Computed values

Calculations on a Zn atom (bonded to 5 O; 3.60 Å from the defect) at an O vacancy holding one H (charge -1; as H on metal; the missing O was bonded to 3 In and 1 Ga; nearest metals Ga at 1.5 Å, Zn at 1.9 Å, Ga at 2.2 Å, Zn at 3.2 Å and Ga at 3.3 Å) in amorphous InGaZnO4 with HSE06 on r2SCAN geometries (remark: such values missed their lab check; a learned potential made the glass; metals trap two of the electrons, and in HSE06 such forms are almost never as stable as charge +1) yield a quadrupole coupling C_Q of ⁶⁷Zn of 17.8 MHz.
With HSE06 on r2SCAN geometries, we obtain for a Zn atom (bonded to 4 O; 3.68 Å from the defect) at interstitial H (charge -1; as a hydroxyl; nearest metals In at 2.4 Å, Zn at 2.5 Å, Zn at 2.6 Å, Zn at 2.8 Å and Zn at 2.9 Å) in amorphous In-Zn oxide (In:Zn = 1:3) (remark: such values missed their lab check; a learned potential made the glass; it may ionize in a larger cell; metals trap two of the electrons, and in HSE06 such forms are almost never as stable as charge +1; includes a lasting rearrangement of the glass) a quadrupole coupling C_Q of ⁶⁷Zn of 15.7 MHz.